RPBE run on P1 W1 (Fm-3m, cubic), at 2.5 GPa (remark: doubtful) finished: mean Fermi velocity = 5.546 10⁵ m/s
DFT (LDA) run on Bi1 In2 (P6/mmm, hexagonal) finished: mean Fermi velocity = 9.105 10⁵ m/s
RPBE+D3 run on InBi (Pmmn), -2% biaxial strain in the (001) plane (remark: doubtful) finished: mean Fermi velocity = 10.29 10⁵ m/s
LDA (VWN) run on Be1 Pb1 S1 Te1 (R3m, rhombohedral) finished: mean Fermi velocity = 11.26 10⁵ m/s
DFT (LDA) run on CdTe (P63/mmc) finished: mean Fermi velocity = 5.103 10⁵ m/s, shear modulus (Hill average) = 15.23 GPa, Young's modulus (Hill average) = 42.33 GPa, energy relative to the wurtzite structure = 80.35 meV/atom, Poisson's ratio (Hill average) = 0.390, longitudinal speed of sound in a polycrystal = 3.365 km/s [experiment: CdTe (F-43m): shear modulus = 14.2 GPa, Young's modulus = 36.5 GPa (polycrystal, 298 K, hot-pressed Irtran); CdTe (zincblende, F-43m): Poisson's ratio = 0.41, longitudinal speed of sound = 3.4 km/s (300 K)]
rSCAN run on N2 Nb1 Ti1 (P4/mmm, tetragonal), (110)-plane biaxial strain: +2.4%, cell clamped out of plane (remark: doubtful) finished: mean Fermi velocity = 7.090 10⁵ m/s
DFT (PBE) run on EuTe (Fm-3m) finished: mean Fermi velocity = 1.660 10⁵ m/s, largest spin moment on one atom = 6.794 μB [experiment: ordered moment = 6.94 μB (NaCl type, for Eu, extrapolated to 0 K)]
DFT (LDA) run on B2 LuAu, biaxial ε∥ = +2%, (001) plane finished: mean Fermi velocity = 6.873 10⁵ m/s
PBE+D2 run on Al1 N2 P1 (P-6m2, hexagonal) (remark: doubtful) finished: mean Fermi velocity = 4.815 10⁵ m/s
DFT (PBEsol) run on Mn2 S1 Te1 (R-3m, rhombohedral), ε_[0001] = +2.4%, uniaxial finished: mean Fermi velocity = 2.035 10⁵ m/s, largest spin moment on one atom = 3.744 μB, energy relative to the unstrained cell = 1.976 meV/atom, uniaxial stress, positive in tension = 1.496 GPa
DFT (PBEsol) run on BiSb (P4/mmm), started as P4/mmm (remark: doubtful) finished: mean Fermi velocity = 13.09 10⁵ m/s
TPSS run on GaSn3 (Fm-3m), at 1.5 GPa (remark: doubtful) finished: mean Fermi velocity = 11.30 10⁵ m/s